crystal	space group	system	theory	remark	specific surface energy [J m-2]
Cu<sub>4</sub>AgZn<sub>5</sub>(110) surface	P4/mmm	-	r2SCAN	-	1.28
tricalcium tungstate(10-17) surface	R3	-	r2SCAN+rVV10	may be polar	1.39
Ba<sub>4</sub>LaO<sub>5</sub>(001) surface	I4	-	r2SCAN	-	0.43
NiBi<sub>3</sub>(100) surface	Im-3	nonmagnetic calculation	r2SCAN+rVV10	-	0.65
ZrZn(110) surface	Pm-3m	-	LDA	-	2.00
Na6MgO4	P63mc	(11-20) surface	r2SCAN+rVV10	-	0.70
AuCa2N(010) surface	Cmcm	-	r2SCAN+rVV10	-	0.82
TiTa<sub>3</sub>O<sub>6</sub>(11-20) surface	R-3	-	r2SCAN+rVV10	-	1.49
CaPt5	P6/mmm	(11-21) surface	r2SCAN	-	1.65
RuO4	P-43n	(111) surface	r2SCAN+rVV10	-	0.19
AlV<sub>2</sub>O<sub>4</sub>(001) surface	Fd-3m	-	r2SCAN	-	1.96
Ta<sub>4</sub>GaSi(201) surface	P4/mcc	-	r2SCAN	-	2.77
Bi<sub>2</sub>OS<sub>2</sub>(100) surface	C2/m	-	r2SCAN+D4	-	0.22
Cu<sub>2</sub>CdGeTeS<sub>3</sub>(11-2) surface	Cm	-	r2SCAN	-	0.45
Cu<sub>2</sub>HgSnTeS<sub>3</sub>(100) surface	Cm	-	r2SCAN	-	0.34
Sc<sub>2</sub>TiPt<sub>3</sub>(114) surface	Immm	-	r2SCAN	-	1.68
CuZn<sub>2</sub>AlSe<sub>4</sub>(110) surface	I-42m	-	r2SCAN	-	0.47
Y<sub>2</sub>GeAs(101) surface	Cmcm	-	r2SCAN+rVV10	-	1.02
Tm<sub>3</sub>CdN(110) surface	Pm-3m	-	r2SCAN	-	1.50
breithauptite (nickel antimonide)	-	(21-30) facet, nonmagnetic calculation	r2SCAN	-	0.96
Na2Pb2S3	R-3m	(0001) surface	r2SCAN+rVV10	-	0.34
Sb<sub>2</sub>TeS<sub>5</sub>(101) surface	P2<sub>1</sub>/m	-	r2SCAN+rVV10	-	0.24
SrPd<sub>3</sub>Bi<sub>2</sub>(201) surface	C2/m	-	r2SCAN	perhaps lowered by a distortion	0.61
InAsTe<sub>3</sub>(11-20) surface	R3m	-	r2SCAN+rVV10	-	0.40